IrCuZn2 in No. 123, (100) face, IrZn-terminated, with CuZn beneath and, on the other side, CuZn-terminated, with IrZn beneath | DFT (r2SCAN) | γ_avg 1.89 J/m² | average of the principal surface stresses (mean of both faces, tension positive) 2.4 N/m
Nd2AlGe6 in No. 12, (11-1) face, terminated by 2 Ge, with Al beneath and, on the other side, terminated by 3 Ge, with 2 Nd beneath | DFT (r2SCAN) | γ_avg 0.85 J/m² | average of the principal surface stresses (mean of both faces, tension positive) 1.3 N/m
Mn2GeC in No. 194, (10-11) face, Mn-terminated, with C beneath and, on the other side, Ge-terminated, with Mn and C beneath | DFT (r2SCAN) | γ_avg 1.43 J/m² | average of the principal surface stresses (mean of both faces, tension positive) 1.7 N/m
MnRh5Al4 in P4/mmm, (001) surface, ending in Mn over Rh and, on the other side, ending in Rh over Al | DFT (r2SCAN) | γ_avg 2.24 J/m² | average of the principal surface stresses (mean of both faces, tension positive) 1.8 N/m
BaIn2Se4 in No. 70, (001) face, terminated by half a layer of Ba, with Se beneath | r2SCAN+rVV10 | γ_avg 0.52 J/m² | average of the principal surface stresses (mean of both faces, tension positive) -0.1 N/m
V6SiSb in No. 200, (110) face, SiSb-terminated, with V beneath and, on the other side, V-terminated, with V and 2 V beneath | DFT (r2SCAN) | γ_avg 2.45 J/m² | average of the principal surface stresses (mean of both faces, tension positive) 3.3 N/m
C14 TaCo2 in P63/mmc, (10-11) surface, ending in half a plane of Ta over 2 Co and, on the other side, ending in half a plane of Ta over TaCo | DFT (r2SCAN) | γ_avg 2.91 J/m² | average of the principal surface stresses (mean of both faces, tension positive) 2.1 N/m
Zr2Al3 in No. 43, (111) face, Zr-terminated, with Al beneath and, on the other side, Al-terminated, with Al and Zr beneath | DFT (r2SCAN) | γ_avg 1.94 J/m² | average of the principal surface stresses (mean of both faces, tension positive) 1.7 N/m
ordered IrGe0.75Si0.25 in No. 6, (100) face, Ge-terminated, with 2 Ir and Ge beneath and, on the other side, Ge-terminated, with 2 Ir and Si beneath | DFT (r2SCAN) | γ_avg 2.19 J/m² | average of the principal surface stresses (mean of both faces, tension positive) 2.5 N/m
Sc11Si10 in No. 139, (001) face, Sc4Si8-terminated, with 4 Sc beneath and, on the other side, terminated by 4 Sc, with Si beneath | DFT (r2SCAN) | γ_avg 1.43 J/m² | average of the principal surface stresses (mean of both faces, tension positive) 0.8 N/m
La2PdGa10 in No. 139, (101) face, Ga-terminated, with Pd beneath and, on the other side, La-terminated, with Ga beneath | DFT (r2SCAN) | γ_avg 0.92 J/m² | average of the principal surface stresses (mean of both faces, tension positive) 1.4 N/m
BaAl2Si3O4N4 in No. 36, (021) face, terminated by half a layer of Ba, with Si beneath and, on the other side, terminated by half a layer of Ba, with Al beneath | DFT (r2SCAN) | γ_avg 1.95 J/m² | average of the principal surface stresses (mean of both faces, tension positive) 1.0 N/m
ordered HgTe0.8S0.2 in No. 160, (0001) face, Hg-terminated, with S beneath and, on the other side, Te-terminated, with Hg, Te, Hg, Te, Hg and Te beneath | r2SCAN+rVV10 | γ_avg 0.46 J/m² | average of the principal surface stresses (mean of both faces, tension positive) 0.2 N/m
Ti4Cr3Mn5 in No. 38, (100) face, terminated by 3 Mn, with Ti beneath and, on the other side, Ti-terminated, with Cr, Ti and CrMn2 beneath | DFT (r2SCAN) | γ_avg 2.37 J/m² | average of the principal surface stresses (mean of both faces, tension positive) -1.0 N/m
FeRuO4 in No. 14, (11-1) face, O-terminated, with FeRuO2 beneath | DFT (r2SCAN) | γ_avg 1.01 J/m² | average of the principal surface stresses (mean of both faces, tension positive) 1.8 N/m
EuCdSn in No. 186, (10-11) face, Cd-terminated, with Sn beneath and, on the other side, Eu-terminated, with Cd beneath | DFT (r2SCAN) | γ_avg 0.86 J/m² | average of the principal surface stresses (mean of both faces, tension positive) 0.7 N/m
Hf5S8 in R-3m, (10-11) surface, ending in half a plane of S over 2 Hf and, on the other side, ending in half a plane of S over 3 Hf | DFT (r2SCAN) | γ_avg 0.88 J/m² | average of the principal surface stresses (mean of both faces, tension positive) 1.3 N/m
Zr5NiSb3 in No. 193, (0001) face, terminated by Zr (out of Zr2Ni), with Zr3Sb3 beneath and, on the other side, terminated by ZrNi (out of Zr2Ni), with Zr3Sb3 beneath | DFT (r2SCAN) | γ_avg 1.43 J/m² | average of the principal surface stresses (mean of both faces, tension positive) 1.8 N/m
Hf3Zn3N in Fd-3m, (110) surface, ending in Zn over 2 Hf and, on the other side, ending in Hf2Zn3N over Zn | DFT (r2SCAN) | γ_avg 2.07 J/m² | average of the principal surface stresses (mean of both faces, tension positive) 2.0 N/m
Mg3NF3 in Pm-3m, (210) surface, ending in Mg2NF over MgF2 and, on the other side, ending in MgF2 over Mg2NF | DFT (r2SCAN) | γ_avg 1.40 J/m² | occupied surface-state energy relative to the VBM 1.25 eV | bulk CBM minus lowest unoccupied surface-state energy 1.41 eV | average of the principal surface stresses (mean of both faces, tension positive) 1.1 N/m
Sc3Co2Si4 in No. 12, (100) face, Si-terminated, with Sc beneath and, on the other side, Sc-terminated, with Si beneath | DFT (r2SCAN) | γ_avg 1.63 J/m² | average of the principal surface stresses (mean of both faces, tension positive) 1.0 N/m
La3Y4S8 in No. 12, (20-1) face, La2YS4-terminated, with LaY3S4 beneath and, on the other side, LaY3S4-terminated, with La2YS4 beneath | DFT (r2SCAN) | γ_avg 0.63 J/m² | average of the principal surface stresses (mean of both faces, tension positive) 1.0 N/m
EuMn2As2 in P-3m1, (0001) surface, ending in Mn over As and Eu | DFT (r2SCAN) | γ_avg 1.06 J/m² | average of the principal surface stresses (mean of both faces, tension positive) -0.2 N/m
Ag2MgGaF7 in No. 74, (013) face, terminated by 2 F, with F and Ag3Ga beneath and, on the other side, terminated by 2 F, with F and F beneath | DFT (r2SCAN) | γ_avg 0.60 J/m² | occupied surface-state energy relative to the VBM 0.66 eV | average of the principal surface stresses (mean of both faces, tension positive) 0.6 N/m
NaPb2IO6 in No. 14, (100) face, terminated by half a layer of Na, with O beneath | DFT (r2SCAN) | γ_avg 0.44 J/m² | average of the principal surface stresses (mean of both faces, tension positive) 0.5 N/m
CsCl-type YbZn, (111) face, Yb-terminated, with Zn beneath and, on the other side, Zn-terminated, with Yb beneath | DFT (r2SCAN) | γ_avg 1.07 J/m² | average of the principal surface stresses (mean of both faces, tension positive) 0.5 N/m
BaSn2S4 in Pnma, (100) surface, ending in S over 2 Sn and, on the other side, ending in SnS over 2 S | r2SCAN+rVV10 | γ_avg 0.47 J/m² | average of the principal surface stresses (mean of both faces, tension positive) 0.3 N/m
InSb-IV in Cmcm, (001) surface, ending in InSb over In and, on the other side, ending in In over Sb | r2SCAN+rVV10 | γ_avg 0.46 J/m² | average of the principal surface stresses (mean of both faces, tension positive) 0.7 N/m
ordered Sc0.25Ga0.75N in No. 8, (001) face, Ga-terminated, with N beneath | DFT (r2SCAN) | γ_avg 2.37 J/m² | average of the principal surface stresses (mean of both faces, tension positive) -0.3 N/m
Ba(ClO4)2·3H2O in No. 176, (0001) face, O3H6-terminated, with O beneath and, on the other side, O-terminated, with 3 O beneath | DFT (r2SCAN) | γ_avg 0.19 J/m² | occupied surface-state energy relative to the VBM 0.32 eV | average of the principal surface stresses (mean of both faces, tension positive) 0.4 N/m
YPd2Sn in No. 225, (111) face, Pd-terminated, with Sn beneath and, on the other side, Y-terminated, with Pd beneath | DFT (r2SCAN) | γ_avg 1.30 J/m² | average of the principal surface stresses (mean of both faces, tension positive) 3.1 N/m
Sr3PdIrO6 in No. 15, (110) face, SrO-terminated, with O beneath and, on the other side, Pd-terminated, with O beneath | DFT (r2SCAN) | γ_avg 1.23 J/m² | bulk CBM minus lowest unoccupied surface-state energy 0.21 eV | average of the principal surface stresses (mean of both faces, tension positive) 1.0 N/m